Calculated properties

Task: estimate the r2SCAN+D3(BJ) result for a sheet of SnGeS4 (space group I41/a) (2 layers).
Answer: mean electron mass 0.27 m_e